Calculated properties

Cd₅Se₃Te₂ (Cm, no. 8), As_Te (site 1 of 2), 1 in 6
functional: DFT (PBEsol)
substitution energy: 1.3 eV

Na₂CdSiSe₄ (I4̄, no. 82)
functional: PET-MAD-S 1.6 (machine-learned potential)
bulk modulus B: 27 GPa

TiTa₂Ge₆ (C222, no. 21)
functional: PET-OMAD-S (machine-learned potential)
atomic volume: 16 Å^3/atom

Ba₂MgBi₂ (Cmc2₁, no. 36), (110) slab, 19.2 Å film
functional: HSEsol
calculated band gap: 0.9 eV

InAlS₂ (Ima2, no. 46), (010) slab, 4.5 Å film
functional: DFT (LDA)
remark: doubtful: it includes the strain energy of another functional's geometry
surface energy σ: 0.6 J/m^2

thallium arsenic selenide (Tl₃AsSe₃) (R3m, no. 160), (112̄0) slab, 14.7 Å film
functional: DFT (r2SCAN)
calculated band gap: 1.3 eV
lab value: bulk Tl3AsSe3 (R3m): band gap = 1.3 eV

Y₂ZnSn (P2₁/m, no. 11)
functional: SOGGA
remark: doubtful: it includes the strain energy of another functional's geometry
formation enthalpy: -0.6 eV per atom

rock-salt lead(II) selenide (Fm3̄m, no. 225), Ca_Pb, 1 in 16
functional: PET-OMat-S (machine-learned potential)
substitution energy: -2.8 eV

silver difluoride (AgF₂), (010)-oriented film, about 11 Å thick, with Br for the outermost F
functional: DFT (PBEsol)
work function φ: 6.2 eV

Ti₄CrPd₃ (P4/mmm, no. 123)
functional: DFT (r2SCAN)
C33: 200.2 GPa
C44: 55.73 GPa
isotropic Poisson ratio (VRH): 0.406
longitudinal wave velocity of the polycrystalline aggregate: 5.210 km/s
transverse wave speed cT in a polycrystalline solid: 2.069 km/s
Debye temperature from elastic constants: 282.6 K

9R-barium metasilicate
functional: hybrid DFT (HSE06)
calculated band gap: 5.4 eV

In₃Al₂PAs₄ (Imm2, no. 44), (100) slab, 8.3 Å film
functional: DFT (PBEsol)
ionization potential: 5.1 eV

As₉Se₄S₂ (P1̄, no. 2)
functional: MACE-MPA-0 (machine-learned potential)
remark: doubtful: it includes the strain energy of another functional's geometry
mixing enthalpy with respect to R3̄m As₃Se₂ and R3̄m As₃S₂: -5.214 meV per atom

SrCa₃Pd₄P₄ (Pmm2, no. 25)
functional: DFT (LDA)
remark: doubtful: it includes the strain energy of another functional's geometry
formation enthalpy: -1.1 eV per atom

BaCaZn₂Sn₂ (P3̄m1, no. 164)
functional: PET-MAD-S 1.6 (machine-learned potential)
remark: doubtful: it relaxed to a cell whose proportions differ from the given one's by over 8%
Voigt–Reuss–Hill shear modulus: 30.05 GPa
Hill-averaged Young's modulus: 72.59 GPa
C11: 107.4 GPa
C12: 21.59 GPa
C13: 25.43 GPa
C33: 43.91 GPa

Nb₂CSSe, Va_Se[0] in a sheet, 35-atom cell
functional: MVS
remark: doubtful
work function φ: 5.4 eV

K₂ScRuO₆ (Fm3̄m, no. 225), Sc_Ru[0], 40-atom cell, from the pure elements
functional: optB86b-vdW
remark: doubtful: it includes the strain energy of another functional's geometry
ΔEf: -0.8 eV

Sc₃Co₂Si₄ (C2/m, no. 12), (010) slab, 7.8 Å film
functional: DFT (PBEsol)
surface energy σ: 2.1 J/m^2

GaAl₃N₄ (Cc, no. 9)
functional: DFT (r2SCAN)
a: 10.78 angstrom
unit cell dimension b: 6.224 angstrom
unit-cell edge length c: 5.392 angstrom

CuHgF₅ (P1̄, no. 2)
functional: DFT (PBEsol)
calculated widest band gap in the vicinity of the Fermi level: 1.462 eV
calculated energy gap between occupied and unoccupied states: 0.000 eV

NaAg₂Cl₃ (I4/mmm, no. 139), (001) slab, 16.4 Å film
functional: hybrid DFT (HSE06)
calculated direct band gap: 4.193 eV

Ca₂PtO₄ (Pbam, no. 55)
functional: DFT (r2SCAN)
formation enthalpy: -2.2 eV per atom

Ti₆C₃N₂ (C2/m, no. 12), (110) slab, 8.7 Å film
functional: SG4
remark: doubtful: it includes the strain energy of another functional's geometry
surface energy σ: 3.0 J/m^2

MgMnAu2 (P4/mmm)
functional: DFT (r2SCAN)
total magnetic moment per atom: 1.1 μB/atom

orthorhombic BaSi2 (Pnma), Tl substituting for Si (site 3 of 3), 1 in 16
functional: rSCAN
total magnetic moment per cell: 1 μB
highest spin moment of any atom: 0.090 μB

lithium gallium oxide (LiGaO₂) (R3m, no. 160)
functional: DFT (PBEsol)
maximum phonon frequency at Γ (simulation cell): 739.1 cm^-1

Ca₂Mg₃Ga (R3̄m, no. 166), Va_Mg[0], 24-atom cell, from the pure elements
functional: DFT (r2SCAN)
ΔEf: 1.0 eV

ScCo (Pm3̄m, no. 221), (110) slab, 6.5 Å film
functional: PBEsol+DMFT
highest long-lived on-site d-electron moment in the paramagnetic (PM) phase: 0.558 μB
largest instantaneous d-electron local moment: 1.528 μB
ratio of the quasiparticle effective mass to the band mass: 1.665

Ag₃AsSe₄ (P4̄3m, no. 215), Ge_As, 1 in 4
functional: HISS
density of states within about 0.4 eV of the Fermi energy: 0.364 states/eV per atom

MgAg₂SnTe₄ (I4̄, no. 82), Cd_Ag (site 2 of 2), 1 in 8
functional: BLYP
remark: doubtful: it includes the strain energy of another functional's geometry
substitution energy: -0.6 eV

AgCNS (Pnnm, no. 58), Se_N, 25% Se
functional: DFT (r2SCAN)
total magnetic moment per cell: 1 μB
highest spin moment of any atom: 0.368 μB

copper niobate (CuNb₂O₆) (P1̄, no. 2), (100) slab, 3.6 Å film
functional: hybrid DFT (HSE06)
remark: not the ground state
EA: 4.3 eV